Calculated properties

Compound & Symmetry & Case & Method & Remark & Result \\
\hline
PtSSe & P-3m1 & sheet, 1 layer & revPBE & doubtful & conduction band minimum below the vacuum level 4.69 eV \\
rhombohedral ordered SnSe$_{1.75}$S$_{0.25}$ & R3m & - & DFT-PBE & - & m$_{e}$* 0.35 m_0 \\
monoclinic Hf$_{2}$ZrS$_{6}$ & C2/m & ultrathin sheet, thickness of 2 layers & HSE06@PBE & - & conduction band minimum below the vacuum level 4.87 eV \\
monoclinic ordered NiGe$_{0.25}$Si$_{0.75}$ & Pm & arsenic atom occupying a silicon lattice site (site 1 of 3), 1 out of 12 & MACE-MPA-0 (machine-learned potential) & - & ΔE$_{sub}$ 0.49 eV \\
hexagonal MoSeTe & P6$_{3}$mc & ultrathin sheet, thickness of 2 layers & HSEsol & doubtful & ionization energy 4.58 eV \\
monoclinic ordered Hf$_{0.25}$Ti$_{0.75}$O$_{2}$ & P2/m & fluorine atom occupying an oxygen lattice site (site 2 of 4), 12.5% F-doped & DFT-r2SCAN & - & net spin magnetization integrated over the cell 1 μB; largest local magnetic moment (spin contribution) 0.467 μB \\
trigonal ordered AlP$_{0.5}$Sb$_{0.5}$ & P3m1 & - & DFT-r2SCAN & - & volume per atom 24.7 Å³ per atom \\
rhombohedral ordered LiTa$_{0.5}$Nb$_{0.5}$O$_{3}$ & R3 & neutral missing oxygen atom (site 2 of 2), 40-atom simulation cell, with respect to the elemental phases & DFT-PBEsol & - & E$_{form}$ 6.35 eV \\
monoclinic Y$_{4}$HfTi$_{2}$SnO$_{14}$ & C2/m & - & DFT-PBE & doubtful & hole effective mass m$_{h}$* harmonically averaged over directions 1.178 m_0 \\
monoclinic ordered Al$_{0.5}$Ga$_{1.5}$O$_{3}$ & Cm & - & DFT-PBEsol & - & avg. distance from Ga to its 4 NNs 1.884 Å \\
cubic ThSc$_{3}$ & Pm$\bar{3}$m & - & DFT-r2SCAN & - & Hill-averaged shear modulus G$_{H}$ 32.35 GPa; Hill Young's modulus E$_{H}$ 80.71 GPa; Poisson's ratio (Voigt–Reuss–Hill average) 0.247; v$_{L}$ (polycrystal) 4.101 km s⁻¹; shear sound speed (polycrystalline) 2.376 km s⁻¹; Θ$_{D}$ (elastic) 263.1 K \\
trigonal SrMg$_{2}$N$_{2}$ & P$\bar{3}$m1 & (11$\bar{2}$0) facet, 7.3-Å-thick slab & DFT-PBE & - & conduction band minimum below the vacuum level 2.71 eV \\